Simulation summary

the aqueous cleavage of the Hf-O bond of Hf(OH)3-OHf(OH)3 (a cluster model of HfO2) by oxalic acid (3 further explicit waters, etchant at 1 mol/L, a path on which the metal first binds the new group) was studied in ωB97M-V/SMD//B3LYP-D4 (remark: this method missed its lab check; the metal has fewer neighbors than in many solids, so may react far more easily than its film; the metal may hold too few waters; ωB97M-V's barriers on metals are below measured ones; forms with a further bridge, which can be much lower, were left out), where its effective activation Gibbs energy at 25 °C (maximum rise above the lowest preceding minimum, reactants and off-path minima included) equals 53.4 kJ/mol and its common logarithm of the transition-state theory (TST) rate per bond per second in 1 molar etchant at 25 °C equals 3.4. As on Se's site in zinc-blende ZnSe [F-43m] (net spin 1 μB at charge 0 and 0 μB at charge -1) was studied in hybrid DFT (HSE06) (remark: such values missed their lab check), where its lattice relaxation energy in charge state 0, starting from the relaxed structure of charge state -1 equals 0.29 eV, its mean number of phonons emitted (Huang–Rhys factor) on relaxing in charge state 0 from the charge -1 geometry equals 17, its accepting-mode phonon energy ħΩ for charge state 0, along the 0/-1 configuration coordinate equals 15 meV, its lattice relaxation energy in charge state -1, starting from the relaxed structure of charge state 0 equals 0.46 eV, its mean number of phonons emitted (Huang–Rhys factor) on relaxing in charge state -1 from the charge 0 geometry equals 20 and its accepting-mode phonon energy ħΩ for charge state -1, along the 0/-1 configuration coordinate equals 22 meV. Cleavage through a sheet of Cu on Ir sites in the (111) plane of Ir [Fm-3m] (3.91 Cu per nm² or 1 per 4 primitive cells of the plane, neutral cell, cut between atomic planes 2.22 Å apart) was studied in r2SCAN+rVV10 on r2SCAN geometries (remark: the same calculation in r2SCAN missed its lab check), where its relaxed ΔW_sep per Cu atom (bulk-to-surface E_seg, negative if embrittling) equals -0.23 eV and its relative change in relaxed W_sep vs. the pure crystal equals -2.5 %. Within DFT (PBEsol), the band of the C-H stretch of CH3 bonded to N (the lower in wavenumber of 2 such; one mode per cell) at the reacting site after the step SiMe2(NMe2)2 → SiMe2(NMe2)* + NMe2* on bare (-111) surface of monoclinic HfO₂ (A_cell = 1.3 nm²) (remark: the product may have lower forms) is found to have an average length of the bonds undergoing the stretching vibration of 1.103 Å. the [Cr(C₂H₃O₂)₂(H₂O)₄]⁺ cation in water (octahedral, quartet, ligand bound by 2 carboxyl O; ligand, in any protonation state: acetate) was studied in ωB97M-V/SMD//B3LYP-D4 with no outer waters, where its intrinsic atomic orbital (IAO) charge of the Cr atom equals 1.56 e, its mean intrinsic atomic orbital charge per acetate ligand equals -0.57 e, its mean IAO partial charge on the H₂O ligands equals 0.15 e, its max q_IAO(H) equals 0.447 e and its Cr atomic spin density equals 2.93. the reaction HI* + O* → OH* + I* on Al-terminated D023-ZrAl3(110) was studied in harmonic transition-state theory on rev-vdW-DF2 (remark: this method missed its lab check on barriers; no saddle was found on the path), where its log10 of the forward rate constant in site⁻¹ s⁻¹ at 200 °C and unit coverages equals 11.4, its log10 of the forward rate constant in site⁻¹ s⁻¹ at 300 °C and unit coverages equals 11.7, its log10 of the forward rate constant in site⁻¹ s⁻¹ at 400 °C and unit coverages equals 12.0 and its 300 °C reverse rate constant per site at unit coverages, log10(k/s⁻¹) equals 1.1. Within DFT (r2SCAN), an extra Pb atom in hydrogenated amorphous silicon nitride (SiN:H) with 20% H (charge +1, Fermi level at mid-gap, mean over cells' lowest sites) (remark: not checked against measurements; the glass is a bond-switching model; the guest binds to a flaw of the glass in some cells) is found to have an incorporation energy with respect to bulk Pb of 2.14 eV and an E_sol vs. isolated Pb atom of -0.67 eV. The recoil ejection of TiO from the surface of initially bare TiN(100), then modified (added O: 8.4 per nm²) (kick along the outward normal to the group TiO as a whole with ligands that it shared with its neighbours, which has 5 Ti-N and 1 O-Ti bonds to the surface and whose Ti lies 1.80 Å below the highest atom, 0.71 nm² cell at 0 K) was studied in DFT (r2SCAN), where its mean Ti–N anchoring bond length, pre-kick equals 2.15 Å, its length of the O-Ti bond anchoring it to the surface prior to recoil equals 1.98 Å, its pre-kick Ti-O bond length in the group equals 1.75 Å, its initial net Bader charge of the group equals 1.00 e, its Bader partial charge on the recoil titanium atom before it is kicked equals 2.03 e and its mean Bader charge ⟨q_N⟩ of its bonding partners before the recoil equals -1.55 e.